With r2SCAN meta-GGA, we obtain for Sc6CoBi2 (P-62m) a magnetic moment per atom of 0.36 μB per atom.
With r2SCAN meta-GGA, we obtain for Zr10AlSnSb4 (I422) an absorption cross section per particle volume (C_abs/V) for a small sphere immersed in water, 400 to 700 nm of 16 μm²/μm³ and an absorption cross section per particle volume (C_abs/V) for a small sphere immersed in water, 700 to 1350 nm of 6.2 μm²/μm³.
Calculations on Sr2PaNpS6 (P21/c) with r2SCAN+rVV10 yield a Pa local moment of 0.11 μB and a Np local moment of 3.58 μB.
With r2SCAN meta-GGA, we obtain for SrNi2IrGa4 (R-3m) an energy width ΔE of the hyperbolic window of 0.00 eV and a mean imaginary dielectric constant ε₂ due to interband transitions at wavelengths of 800 to 2500 nm of 23.
Calculations on Cs4Pa3UO12 (Im-3m) with r2SCAN meta-GGA yield an electron DOS effective mass of 20 m0, a conduction-band effective DOS at 300 K of 2.3e+21 cm⁻³, a separation between the lowest conduction band and the next one of the same spin of 0.00 eV, a ΔE from CBM to opposite-spin CBM of 0.01 eV, a hole DOS mass mdh of 11 m0 and a hole effective density of states (Nv) at 300 K of 9.1e+20 cm⁻³.
With r2SCAN meta-GGA, we obtain for CeOsSi (P4/nmm) a 3p orbital population per Si atom (occupied states) of 2.7 and an occupied Si 3p band center relative to the Fermi level of -3.38 eV.
Calculations on FeMoO4F (C2/c) with r2SCAN+U shifted to the HSE06 gap yield a direct absorption edge (α = 1 μm⁻¹) of 4.00 eV, a theoretical onset–gap separation (E_onset − E_gap) of 0.12 eV, a direct absorption edge (α = 10 μm⁻¹) of 4.25 eV, a direct optical absorption coefficient α at λ = 589 nm of 0.00 per μm and an ideal PCE at 0.5 μm absorber thickness (direct transitions only) of 0.0 %.
With r2SCAN+rVV10, we obtain for Cu2GeTe4 (I-42m) a DOS(EF) (with SOC) of 0.47 per eV per atom.
Calculations on Mg3ZrCo8 (P3m1) with r2SCAN+SOC yield a magnetocrystalline anisotropy coefficient of 1.03 MJ/m³, a magnetic anisotropy energy (MAE) of 0.13 meV per magnetic atom, a magnetic anisotropy field HK of 3.0 T, a magnetic hardness parameter κ of 1.30, a theoretical limit of the magnetic energy product (BH)_max of 152 kJ/m³ and a spin magnetization of 0.87 T.
With r2SCAN meta-GGA, we obtain for SrCuVO4(OH) (P212121) an electron DOS effective mass of 7.1 m0, a conduction-band effective DOS at 300 K of 4.8e+20 cm⁻³, a separation between the lowest conduction band and the next one of the same spin of 0.00 eV, a hole effective mass mh* of 6.2 m0, a hole DOS mass mdh of 5.0 m0 and a hole effective density of states (Nv) at 300 K of 2.8e+20 cm⁻³.
With r2SCAN meta-GGA, we obtain for Sr7Y6SF30 (R-3) a principal component of the electric field gradient at the yttrium site of 5.65 ×10²¹ V/m², an EFG asymmetry parameter η at the Y site of 0.26, a principal component of the electric field gradient at the sulfur site of 1.26 ×10²¹ V/m², an EFG asymmetry parameter η at the S site of 0.00, an absolute value of the nuclear quadrupole coupling constant of sulfur of 2.12 MHz and a S NQR frequency ν_NQR (highest line) of 1.06 MHz.
Calculations on Pd2Ga (Pnma) with r2SCAN meta-GGA yield a colour parameter L* of 82, an a* coordinate in CIELAB color space of 1, a CIE b* of 7 and a chroma C* of 7.